{"formula": "B4PAs2Sb", "sg": "Cm", "case": "S substituting for As (site 1 of 2), 1 in 12", "xc": "DFT-PBEsol", "energy of substitution [eV]": 1.2}
{"formula": "trigonal magnesium orthosilicate", "sg": "P3̄m1, No. 164", "case": "Nb-on-Si substitution (Nb_Si), 1 in 6", "xc": "DFT-r2SCAN", "lattice parameter a [Å]": 5.947, "unit cell dimension c [Å]": 4.868, "⟨dNN⟩ (dopant site, 4-fold coordination) [Å]": 1.939, "relative change in mean atomic volume [%]": 2.190}
{"formula": "orthorhombic Al₄P₃As", "sg": "Pmm2, No. 25", "case": "neutral As vacancy (V_As), 32-atom cell, from the pure elements", "xc": "r²SCAN+D4", "remark": "doubtful: it includes the strain energy of another functional's geometry", "formation energy [eV]": 4.4}
{"formula": "Ca4Rh4SnSi2GeN4", "sg": "Pm", "xc": "vdW-DF2", "remark": "doubtful: it includes the strain energy of another functional's geometry", "E_mix (ref. Ca₂Rh₂SiGeN₂ and Ca₂Rh₂SnSiN₂, both P21/m) [meV atom⁻¹]": 8.381}
{"formula": "monoclinic In₅Al₂As₆Sb", "sg": "Cm, No. 8", "case": "neutral As on the Al site (As_Al) (next to 4 As), 28-atom cell, from the pure elements", "xc": "SevenNet-l3i5 (machine-learned potential)", "formation energy [eV]": 1.6}
{"formula": "tetragonal VW₂", "sg": "I4/mmm, No. 139", "case": "Sn-on-vanadium substitution (Sn_V), 1 in 9", "xc": "DFT-r2SCAN", "energy of substitution [eV]": 2.4}
{"formula": "trigonal Nb₂Sn₂S₇Se", "sg": "P3m1, No. 156", "case": "neutral S vacancy (V_S) (site 6 of 7), 36-atom cell", "xc": "HSE06+D3(BJ)", "density of states N(E) averaged over approximately EF ± 0.4 eV [states/eV per atom]": 0.241}
{"formula": "Ca2AgCu2", "sg": "C2/c", "xc": "DFT-PBEsol", "density of states N(E) averaged over approximately EF ± 0.2 eV [states/eV per atom]": 0.442}
{"formula": "trigonal TiPt₂SSe₅", "sg": "P3m1, No. 156", "case": "neutral Se vacancy (V_Se) (site 2 of 5), 36-atom cell", "xc": "optB88-vdW", "density of states N(E) averaged over approximately EF ± 0.4 eV [states/eV per atom]": 0.301}
{"formula": "hexagonal Nb₄C₂SiGe", "sg": "P6̄m2, No. 187", "case": "(112̄0) facet, 6.4 Å film", "xc": "DFT-HSE06", "remark": "doubtful: it includes the strain energy of another functional's geometry", "surface formation energy [J m-2]": 2.6}
{"formula": "monoclinic BaSeAs₂O₈", "sg": "C2/m, No. 12", "xc": "DFT-PBEsol", "Voigt–Reuss–Hill shear modulus [GPa]": 30.35, "VRH Young's modulus [GPa]": 76.48, "Γ-point frequency of the computational cell's topmost phonon branch [cm-1]": 884.8, "isotropic Poisson ratio (VRH)": 0.260, "polycrystalline longitudinal elastic wave velocity vl [km s⁻¹]": 4.534, "S-wave velocity of the polycrystalline material [km s⁻¹]": 2.583}
{"formula": "HfTiMnRh", "sg": "P4mm", "case": "(110) surface, 6.5 Å film", "xc": "DFT-PBEsol", "magnetization M [Bohr magnetons per atom]": 0.3}
{"formula": "triclinic HgAlGaTe₂Se₂", "sg": "P1, No. 1", "xc": "DFT (LDA)", "me* [m₀]": 0.12}
{"formula": "TiMo3Se7Te", "sg": "P1", "xc": "rVV10", "density of states N(E) averaged over approximately EF ± 0.4 eV [states/eV per atom]": 0.440}
{"formula": "trigonal Ti₁₀Sn₇", "sg": "P3̄1m, No. 162", "case": "Sc-on-Ti substitution (Sc_Ti) (14-fold site), 1 in 20", "xc": "DFT-PBEsol", "energy of substitution [eV]": -0.1}
{"formula": "tetragonal CeRuSiH", "sg": "P4/nmm, No. 129", "xc": "DFT-PBEsol", "calculated electronic band gap [eV]": 0.0, "lab value": "band gap = 0 eV (a metal, no gap)"}